Calculated properties

Within GGA-PBEsol, adsorbed C* on the (111) facet of Al [Fm-3m] (unreconstructed, with the B step (close-packed, with a triangular microfacet), on the vicinal (332) surface with terraces 13.1 Å wide, one C per 8.5 Å of step, with C at the step, bonded to 1 Al of the terrace, 1 Al of the step's edge and 2 Al of the step's foot) (remark: converged only to about 0.04 eV) is found to have a work function change relative to the clean surface of -0.02 eV.
The solute Si on the (110) surface of W [Im-3m] (unreconstructed, with the step along [1-11], on the vicinal (5 4 -1) surface with terraces 11.6 Å wide, one Si per 8.2 Å of step, with Si as an adatom on the terrace) was studied in GGA-PBEsol (remark: converged only to about 0.04 eV), where its work function change relative to the clean surface equals 0.01 eV.
The solute Ag on the (111) surface of Co [Fm-3m] (unreconstructed, with the B step (close-packed, with a triangular microfacet), on the vicinal (332) surface with terraces 11.3 Å wide, one Ag per 7.3 Å of step, with Ag in place of a top-layer Co atom in the terrace's middle) was studied in GGA-PBEsol (remark: converged only to about 0.04 eV), where its work function change relative to the clean surface equals -0.01 eV.